DFT results

Q: What does r2SCAN ΔSCF give for a hydroxyl's O at interstitial H (charge +1) in amorphous In-Ga-Zn-O (In:Ga:Zn = 10:1:1) (remark: a learned potential made the glass; without the cell's charged background, about 0.2 eV higher per unit of positive charge; some sites aren't minima in HSE06; some sites include a lasting rearrangement of the glass)?
A: The core-level O 1s binding-energy shift (relative to its element's mean in the defect-free film, mean over 15 sites) is 1.59 eV, the core-level O 1s binding-energy shift (relative to its element's mean in the defect-free film, lowest of 15 sites) is 0.79 eV, the core-level O 1s binding-energy shift (relative to its element's mean in the defect-free film, highest of 15 sites) is 2.32 eV, the core-level O 1s binding-energy shift (relative to its element's mean in the defect-free film, mean over the 4 sites where it's bonded to 2 In) is 1.47 eV, the core-level O 1s binding-energy shift (relative to its element's mean in the defect-free film, mean over the 4 sites where it's bonded to 2 In and 1 Zn) is 1.68 eV and the core-level O 1s binding-energy shift (relative to its element's mean in the defect-free film, mean over the 7 sites where it's bonded to 3 In) is 1.61 eV.

Q: What does HSE06 ΔSCF on r2SCAN geometries give for S at the O position paired with an O monovacancy in m-hafnium oxide (charge +2, on the O site with 3 Hf at 2.04 to 2.14 Å, atom: O with 4 Hf at 2.12 to 2.33 Å, 2.3 Å from the defect) (remark: such values missed their lab check)?
A: The core-level O 1s binding-energy shift (relative to the same site in the perfect crystal) is 0.83 eV and the core-level O 1s binding-energy shift (relative to the mean over O's sites in the perfect crystal) is 1.09 eV.

Task: estimate the LAK ΔSCF on r2SCAN geometries result for an O atom (neighbours In at 2.06 Å (which has 4 O), In at 2.21 Å (4 O), In at 2.24 Å (5 O); 2.84 Å from the defect) at an O vacancy (charge 0; the missing O was bonded to 3 In; nearest metals In at 1.7 Å, In at 2.0 Å, In at 2.6 Å, In at 3.8 Å and In at 3.8 Å) in a-In₂O₃ (remark: not checked against measurements; a learned potential made the glass; it may ionize in a larger cell).
Answer: core-level O 1s binding-energy shift (relative to its element's mean in the defect-free film) -0.19 eV

Task: estimate the LAK ΔSCF on r2SCAN geometries result for an O atom (neighbours Zn at 1.96 Å (which has 4 O), In at 2.04 Å (5 O), In at 2.15 Å (5 O), In at 2.41 Å (6 O)) in amorphous In-Ga-Zn-O (In:Ga:Zn = 5:1:3) (pristine, quenched model 4) (remark: not checked against measurements; a learned potential made the glass).
Answer: core-level O 1s binding-energy shift (relative to its element's mean in the defect-free film) 0.02 eV

Task: estimate the r2SCAN ΔSCF on r2SCAN+rVV10 geometries result for an O atom (bonded to C and Si, and to Rh of the surface) of intact adsorbed SiMe3(OMe) on bare Rh(111) (coverage 1.01 per nm²) (remark: not checked against measurements).
Answer: core-level O 1s binding-energy shift (relative to O bonded to C and Si in gaseous SiMe3(OMe), after adding the adsorbate-free surface's work function) -0.18 eV, initial-state part of the O 1s shift (relative to O bonded to C and Si in gaseous SiMe3(OMe), after adding the adsorbate-free surface's work function) 2.35 eV and final-state (screening) part of the O 1s shift (relative to O bonded to C and Si in gaseous SiMe3(OMe), after adding the adsorbate-free surface's work function) -2.53 eV

Task: estimate the r2SCAN ΔSCF result for an O atom (neighbours Ga at 1.81 Å (which has 5 O), Ga at 1.90 Å (6 O), Ga at 2.23 Å (5 O)) in a-Ga₂O₃ (pristine, quenched model 3) (remark: not checked against measurements; a learned potential made the glass).
Answer: core-level O 1s binding-energy shift (relative to its element's mean in the defect-free film) -1.10 eV

Q: What does HSE06 ΔSCF on r2SCAN+rVV10 geometries give for an O atom (in C4H10AlO4; bonded to O and Al) of the adsorbed product of the step O-AlMe(OiPr)* + O3 → O-Al(OiPr)(OOOMe)* (earlier: AlMe2(OiPr) monomer binds at O-H and loses Me as CH4) on (101)-oriented α-cristobalite SiO₂ with a single-silanol surface concentration of 4.9 × 10¹⁴ cm⁻² (surface coverage 0.61 nm⁻²) (remark: not checked against measurements; the product may have lower forms; less sure, as electrons probably drifted into a level that the hole pulls down)?
A: The core-level O 1s binding-energy shift (relative to O bonded to O in gaseous O3) is -3.21 eV.

Q: What does r2SCAN ΔSCF give for an O atom (neighbours Zn at 1.89 Å (which has 4 O), Zn at 2.01 Å (4 O), In at 2.07 Å (5 O)) in low-density non-crystalline InGaZnO₄ (mass density 4.75 g/cm³) (pristine, quenched model 7) (remark: not checked against measurements; a learned potential made the glass)?
A: The core-level O 1s binding-energy shift (relative to its element's mean in the defect-free film) is -0.59 eV.

Q: What does r2SCAN ΔSCF on HSE06 geometries give for an O atom (bonded to 2 Al at 1.81 to 1.84 Å and 1 Hf at 2.10 Å; 0.5 Å into the amorphous HfO2 from the interface) in a stack of amorphous Al₂O₃ with an amorphous HfO₂ overlayer (remark: atoms' shifts narrowly missed their lab check; one small model of the interface)?
A: The core-level O 1s binding-energy shift (relative to the mean line inside the amorphous HfO2) is 0.27 eV.

Task: estimate the r2SCAN ΔSCF result for an O atom (bonded to 1 Al at 2.14 Å, 2 Ti at 2.19 to 2.42 Å and 2 Hf at 2.20 to 2.32 Å; bonded to the added Al; 1.4 Å outside the electrode's outer plane that the polarization points towards) at Al on Ti's site (in the electrode's outer plane that the polarization points towards) in a stack of orthorhombic Hf0.5Zr0.5O2 between TiN(111) electrodes with 5.6 more O per nm² (remark: atoms' shifts narrowly missed their lab check; one small model of the interface; the oxide has a head-to-head domain wall).
Answer: core-level O 1s binding-energy shift (relative to the same atom without the defect) 0.06 eV

Task: estimate the r2SCAN ΔSCF result for Ga at the Hf position paired with a H interstitial defect in HfZrO₄ (HZO) in Pc (polar orthorhombic phase, Hf and Zr in alternate (001) planes, charge 0, atom: O with 1 Hf at 2.05 Å and 2 Zr at 2.06 to 2.18 Å, 1.8 Å from the defect) (remark: such values missed their lab check).
Answer: core-level O 1s binding-energy shift (relative to the same site in the perfect crystal) -0.38 eV, core-level O 1s binding-energy shift (relative to the mean over O's sites in the perfect crystal) -0.16 eV, initial-state part of the O 1s shift (relative to the same site in the perfect crystal) -0.36 eV and final-state (screening) part of the O 1s shift (relative to the same site in the perfect crystal) -0.02 eV

Q: What does r2SCAN ΔSCF on HSE06 geometries give for an O atom (bonded to 4 La at 2.32 to 2.63 Å; 5.8 Å into the amorphous La2O3 from the interface) in a stack of amorphous HfO₂ with an amorphous La₂O₃ overlayer (remark: atoms' shifts narrowly missed their lab check; one small model of the interface)?
A: The core-level O 1s binding-energy shift (relative to the mean line inside the amorphous La2O3) is 0.09 eV.